Calculated properties

With r²SCAN ΔSCF on r²SCAN+rVV10 geometries, we obtain for a Ru atom (bonded to 8 C, and to W of the surface) of intact adsorbed RuCpEt(CO)2 on clean W(110) surface (adsorption density 0.88 nm⁻²) (remark: not checked against measurements; less sure for a transition metal in a compound) a core-level Ru 3d5/2 binding-energy shift (relative to Ru bonded to 8 C in gaseous RuCpEt(CO)2, after adding the adsorbate-free surface's work function) of -1.76 eV, an initial-state part of the Ru 3d5/2 shift (relative to Ru bonded to 8 C in gaseous RuCpEt(CO)2, after adding the adsorbate-free surface's work function) of 1.06 eV and a final-state (screening) part of the Ru 3d5/2 shift (relative to Ru bonded to 8 C in gaseous RuCpEt(CO)2, after adding the adsorbate-free surface's work function) of -2.82 eV.
Calculations on a Ru atom (in C5H5O3Ru; bonded to 3 C, and to 2 O of the surface) of the adsorbed product of the step O-Ru(C5H5)* + O3 → O-Ru(C5H5O3)* (earlier: RuCp2 binds at O-H and loses Cp as CpH) on hydroxylated α-cristobalite SiO$_2$(101) (single silanols, 4.9 OH/nm²) (adsorption density 0.61 nm⁻²) with r²SCAN ΔSCF on r²SCAN+rVV10 geometries (remark: not checked against measurements; the product may have lower forms; about the mean of a spin-split line; less sure for a transition metal in a compound) yield a core-level Ru 3d5/2 binding-energy shift (relative to Ru bonded to 10 C in gaseous RuCp2) of 1.26 eV, an initial-state part of the Ru 3d5/2 shift (relative to Ru bonded to 10 C in gaseous RuCp2) of 1.54 eV and a final-state (screening) part of the Ru 3d5/2 shift (relative to Ru bonded to 10 C in gaseous RuCp2) of -0.28 eV.
Calculations on a Ru atom (bonded to 7 C) of intact adsorbed tricarbonyl(1,3-cyclohexadiene)ruthenium on OH-terminated m-ZrO$_2$(-111) (4.5 bridging OH nm⁻²) (adsorption density 0.75 nm⁻²) with PBEsol ΔSCF on r²SCAN+rVV10 geometries (remark: not checked against measurements; less sure for a transition metal in a compound) yield a core-level Ru 3d5/2 binding-energy shift (relative to Ru bonded to 7 C in gaseous Ru(chd)(CO)3) of -0.51 eV.
Calculations on a Ru atom (in C7H9Ru; bonded to 5 C, and to 3 Ru of the surface) of the adsorbed product of the step Ru(EtCp)2 → Ru(EtCp)* + EtCp* on clean Ru(0001) surface (adsorption density 0.99 nm⁻²) with RPBE ΔSCF on r²SCAN+rVV10 geometries (remark: not checked against measurements; the product may have lower forms; less sure for a transition metal in a compound) yield a core-level Ru 3d5/2 binding-energy shift (relative to Ru bonded to 10 C in gaseous Ru(EtCp)2, after adding the adsorbate-free surface's work function) of -0.75 eV.